DFT results

PBE+U predicts that Pb2BiTaO6 (P4/mmm) has a density of states at the Fermi level of 0.175 states/eV per atom.
PBE predicts that YGaSn (P-62m) has a calculated VBM–CBM gap of 0.00 eV.
PET-OMAD-S (machine-learned potential) gives CdMgTe2 (P3m1) a G_Hill of 12.01 GPa, an E_VRH of 32.54 GPa, an elastic tensor component C11 of 54.52 GPa, an elastic tensor component C12 of 31.73 GPa, an elastic tensor component C13 of 25.44 GPa and an elastic tensor component C33 of 61.61 GPa.
MACE-MPA-0 (machine-learned potential) gives HgBe3O4 (#38) a V/N of 10.2 Å^3/atom.
PBE gives a free-standing 2D crystal of GeBi2STe3 (uniaxial strain εyy = +1.5%, y in-plane and ⊥ shortest lattice vector) (remark: doubtful) a CBM depth below vacuum of 4.96 eV.
PBEsol gives Co2Mn (#227) a bulk modulus B of 184 GPa.
PBEsol predicts that NbTiS4 (Pmn21) has an electronic density of states near the Fermi level (within about 0.4 eV) of 0.443 states/eV per atom.
CHGNet 0.3.0 (machine-learned potential) predicts that Co2HfSi (#123) (uniaxial strain ∥ [110]: +1%, transverse dimensions constant) (remark: doubtful: it relaxed to a cell whose proportions differ from the given one's by over 8%) has an E_strain of 1.042 meV atom⁻¹ and a uniaxial normal stress (compression negative) of 2.486 GPa.